Calculated properties

Within r2SCAN, GaZnCuRh [F-43m, No. 216] is found to have an unscreened Drude plasma frequency ħω_p of 7.72 eV, a ħω of the lowest plasmon of 14.43 eV, a −ε1/ε2 at 633 nm of 0.74, a solar absorptance of an opaque sample of 30 %, a T_vis of a 10 nm film of 47 % and an avg. Im ε_inter for λ from 800 to 2500 nm of 11. Al3Au4CaSr2 [P-4m2, No. 115] was studied in r2SCAN, where its unscreened Drude plasma frequency ħω_p equals 4.10 eV, its unscreened plasma energy (minimum over polarisation directions) equals 2.91 eV, its ħω of the lowest plasmon equals 9.13 eV, its −ε1/ε2 at 633 nm equals 1.0, its solar absorptance of an opaque sample equals 31 % and its T_vis of a 10 nm film equals 34 %. In6Pd2Mg [C2/m, No. 12] was studied in r2SCAN, where its unscreened Drude plasma frequency ħω_p equals 5.85 eV, its unscreened plasma energy (minimum over polarisation directions) equals 5.17 eV, its ħω of the lowest plasmon equals 11.82 eV, its −ε1/ε2 at 633 nm equals 0.82, its solar absorptance of an opaque sample equals 25 % and its T_vis of a 10 nm film equals 18 %. Within r2SCAN, GaTaHf [Ima2, No. 46] is found to have an unscreened Drude plasma frequency ħω_p of 3.10 eV, an unscreened plasma energy (minimum over polarisation directions) of 2.63 eV, a ħω of the lowest plasmon of 18.49 eV, a solar absorptance of an opaque sample of 45 %, a T_vis of a 10 nm film of 25 % and a hyperbolic bandwidth of 0.00 eV.